Calculated properties

Crystal; System; Functional; E_vac − E_CBM [eV]
ordered In0.75Ga0.25Se; nanosheet, ΔL/L0 = +4.8% along the in-plane direction orthogonal to a shortest lattice vector, other dimensions clamped; DFT (PBE); 4.81
copper monobromide; nanosheet; DFT (r2SCAN); 3.43
zirconium disulphide; nanosheet, uniaxial strain of +1.5% parallel to the shortest primitive vector; DFT-LDA; 5.57
BiInSe3; nanosheet; DFT (PBE); 5.10